Compound & Symmetry & System & Functional & Remark & Result \\
\hline
α-diarsenic triselenide & - & vanadium-for-As substitution, on the 4e site with 3 Se neighbours at a mean 2.42 Å & HSE06 & a further charge may be stable; this method missed its lab check & maximum stable charge state, q$_{max}$ 1 e; minimum stable charge state -1 e \\
silicon carbodiimide nitride & Aea2, No. 41 & Gd$_{C}$ center & r2SCAN with HSE06 band edges & a further charge may be stable; this method missed its lab check & maximum stable charge state, q$_{max}$ 3 e; minimum stable charge state -1 e \\
rutile germanium(IV) oxide & P4$_2$/mnm, No. 136 & Ba$_{Ge}$ center & DD-RSH-CAM & - & maximum stable charge state, q$_{max}$ 1 e; minimum stable charge state -2 e \\
Aurivillius-phase strontium bismuth tantalum oxide & Cmc2$_1$, No. 36 & Si$_{Sr}$ center & HSE06 & a further charge may be stable & maximum stable charge state, q$_{max}$ 2 e; minimum stable charge state 0.00 e \\
Ta3N5 & Cmcm & Re on Ta's site, on the 8f site with 6 N neighbours at a mean 2.09 Å & DD-RSH-CAM & - & maximum stable charge state, q$_{max}$ 2 e; minimum stable charge state -1 e \\
HfO2 & Pca21 & As on O's site, on the 4a site with 3 Hf + 1 O neighbours at a mean 2.21 Å & DD-RSH-CAM & a further charge may be stable; this method missed its lab check & maximum stable charge state, q$_{max}$ 7 e \\
MgZn7Se8 & F-43m & C on Zn's site, an ordered alloy, on the 24g site with 4 Se neighbours at a mean 2.46 Å & HSE06 & - & maximum stable charge state, q$_{max}$ 2 e; minimum stable charge state -1 e \\
magnesium aluminium oxide spinel & Fd$\bar{3}$m, No. 227 & Re$_{Al}$ center & DD-RSH-CAM & the carriers may be the host's own; a charge may not be stable & maximum stable charge state, q$_{max}$ 4 e \\
ceria (ceric oxide) & Fm$\bar{3}$m, No. 225 & Fe$_{i}$ center & r2SCAN with HSE06 band edges & a lower state may be missing; a charge may not be stable; a further charge may be stable & maximum stable charge state, q$_{max}$ 6 e \\
ordered In$_{0.25}$Al$_{0.75}$As & P$\bar{4}$3m, No. 215 & B$_{i}$ center, an ordered alloy & HSE06 & a charge may not be stable; a lower state may be missing; a further charge may be stable; this method missed its lab check & maximum stable charge state, q$_{max}$ 3 e \\
ordered Ga$_{0.75}$Al$_{0.25}$P & P$\bar{4}$3m, No. 215 & Sr$_{Ga}$ center, an ordered alloy & DD-RSH-CAM & a charge may not be stable; this method missed its lab check & maximum stable charge state, q$_{max}$ 1 e \\
2H-molybdenum(IV) telluride & P6$_3$/mmc, No. 194 & O$_{i}$ center & r2SCAN+rVV10 with HSE06 band edges & a lower state may be missing; a charge may not be stable; a further charge may be stable & maximum stable charge state, q$_{max}$ 0.00 e; minimum stable charge state -1 e \\
Bi3SbTe6 & R-3m & interstitial Na, an ordered alloy & HSE06 & a lower state may be missing; this method missed its lab check & maximum stable charge state, q$_{max}$ 1 e; minimum stable charge state 0.00 e \\
luzonite Ga$_{0.75}$Al$_{0.25}$As & P$\bar{4}$3m, No. 215 & Au$_{Ga}$ center, an ordered alloy & HSE06 & a lower state may be missing & maximum stable charge state, q$_{max}$ 0.00 e \\
wurtzite beryllium monoxide & P6$_3$mc, No. 186 & Ca$_{Be}$ center & DD-RSH-CAM & - & maximum stable charge state, q$_{max}$ 1 e; minimum stable charge state -2 e \\
Pb2ZrTiO6 & R3m & Ru on Zr's site & DD-RSH-CAM & a charge may not be stable; a further charge may be stable & maximum stable charge state, q$_{max}$ 4 e \\
sphalerite (zinc monosulfide) & - & Te$_{S}$ center & r2SCAN with HSE06 band edges & - & maximum stable charge state, q$_{max}$ 1 e; minimum stable charge state 0.00 e \\
YAl$_3$N$_4$ & Cm, No. 8 & Pd$_{Al}$ center, an ordered alloy, on the 2a site with 4 N neighbours at a mean 1.95 Å & HSE06 & a further charge may be stable & maximum stable charge state, q$_{max}$ 3 e; minimum stable charge state -3 e \\
ordered GeSe0.25S0.75 & P-1 & Gd on the Ge site, an ordered alloy, on the 2i site with 3 S neighbours at a mean 2.44 Å & HSE06 & a further charge may be stable; this method missed its lab check & maximum stable charge state, q$_{max}$ 1 e; minimum stable charge state 0.00 e \\
hawleyite (cadmium monosulfide) & - & Se$_{S}$ center & DD-RSH-CAM & a charge may not be stable; a further charge may be stable & maximum stable charge state, q$_{max}$ 2 e; minimum stable charge state 0.00 e \\
beta-gallium sesquioxide & - & P$_{O}$ center, on the 4i site with 3 Ga neighbours at a mean 1.87 Å & r2SCAN with HSE06 band edges & this method missed its lab check & maximum stable charge state, q$_{max}$ 7 e \\
ordered In$_{0.5}$Al$_{0.5}$P & P$\bar{4}$m2, No. 115 & Ag$_{i}$ center & DD-RSH-CAM & a lower state may be missing; a charge may not be stable; a further charge may be stable; this method missed its lab check & maximum stable charge state, q$_{max}$ 1 e; minimum stable charge state -1 e \\
tellurobismuthite (dibismuth tritelluride) & - & Ge$_{Bi}$ center & HSE06 & a charge may not be stable; a further charge may be stable; this method missed its lab check & maximum stable charge state, q$_{max}$ 1 e; minimum stable charge state -1 e \\
ordered Ga$_{0.125}$Al$_{0.875}$N & Cm, No. 8 & K$_{Ga}$ center, an ordered alloy & r2SCAN with HSE06 band edges & a further charge may be stable & maximum stable charge state, q$_{max}$ 0.00 e; minimum stable charge state -2 e \\